Calculated properties

* Sr2Rh3Sb4 in Fmmm: r²SCAN N_4d(EF) of Sr in states/(eV·Sr atom) 0.18, N_4d(EF) of Rh in states/(eV·Rh atom) 0.60, N_5s(EF) of Sb in states/(eV·Sb atom) 0.019, N_5p(EF) of Sb in states/(eV·Sb atom) 0.34
* SrIrGa5 in #123: r²SCAN N_4d(EF) of Sr in states/(eV·Sr atom) 0.30, N_5d(EF) of Ir in states/(eV·Ir atom) 0.29, N_4s(EF) of Ga in states/(eV·Ga atom) 0.037, N_4p(EF) of Ga in states/(eV·Ga atom) 0.23
* Mg3Ag5Sn in #193: r²SCAN N_4d(EF) of Ag in states/(eV·Ag atom) 0.028, N_5s(EF) of Sn in states/(eV·Sn atom) 0.082, N_5p(EF) of Sn in states/(eV·Sn atom) 0.27
* Fe2MnGe in Fm-3m: r²SCAN N_3d(EF) of Fe in states/(eV·Fe atom) 0.86, N_3d(EF) of Mn in states/(eV·Mn atom) 0.33, N_4s(EF) of Ge in states/(eV·Ge atom) 0.009, N_4p(EF) of Ge in states/(eV·Ge atom) 0.095
* NbNiB3 in #63: r²SCAN N_4d(EF) of Nb in states/(eV·Nb atom) 0.61, N_3d(EF) of Ni in states/(eV·Ni atom) 1.04, N_2p(EF) of B in states/(eV·B atom) 0.16
* VMnPd4 in Pmmm: r²SCAN N_3d(EF) of V in states/(eV·V atom) 1.46, N_3d(EF) of Mn in states/(eV·Mn atom) 0.26, N_4d(EF) of Pd in states/(eV·Pd atom) 0.29
* SrNi2Ir3 in #191: r²SCAN N_4d(EF) of Sr in states/(eV·Sr atom) 0.14, N_3d(EF) of Ni in states/(eV·Ni atom) 0.87, N_5d(EF) of Ir in states/(eV·Ir atom) 1.12
* Sr2Pd21As6 in #225: r²SCAN N_4d(EF) of Sr in states/(eV·Sr atom) 0.12, N_4d(EF) of Pd in states/(eV·Pd atom) 0.19, N_4s(EF) of As in states/(eV·As atom) 0.088, N_4p(EF) of As in states/(eV·As atom) 0.23